Simulation summary

DFT-r2SCAN run on Sc4Ir3Hg2 (R-3m), (0001) surface finished: adsorption energy of whole H2 in r2SCAN = -0.16 eV
DFT-r2SCAN run on triclinic Ir7CuLa16O48 (P-1) finished: volume = 14.6 Å³/atom
DFT-r2SCAN run on MgCdPtO4 (P1) finished: energy of formation = -1.53 eV/atom
DFT-r2SCAN run on tetragonal Zn4Pd4NiCa (P4/m) finished: bulk modulus = 122 GPa
r2SCAN, against HSE06's band edges run on calcium metagermanate garnet, interstitial Ni atom (Ni_{i}) finished: defect's donor level, below the conduction-band bottom = 1.18 eV, defect's deepest level, from the nearer band edge = 2.01 eV
DFT-r2SCAN run on (10-1) monoclinic Sc6As5S surface (C2/m) finished: adsorption energy of whole H2O in r2SCAN = -0.82 eV
DFT-r2SCAN run on cubic FeHf (Pm-3m) finished: bulk modulus = 157 GPa
DFT-r2SCAN run on cubic TaGaF6 (Ia-3) finished: energy of formation = -3.06 eV/atom